According to PBEsol, chalcopyrite copper aluminum selenide has a me* of 0.11 m_0.

According to MACE-MPA-0 (machine-learned potential), ordered Mg0.5Zn0.5GeO2 in Pm (Pm configuration, 42% heteroatomic pairs) has an energy relative to the Pm ordering with 50% unlike pairs of -84.45 meV atom⁻¹.